Computed values

Within rev-vdW-DF2, monoclinic ordered TaTe₀.₇₅S₁.₂₅ (Pm, #6) (remark: doubtful: the reference from which the result counts may be unsound) is found to have a mixing enthalpy with respect to R3m TaS₂ and R3m TaTe₂ of 5.471 meV per atom.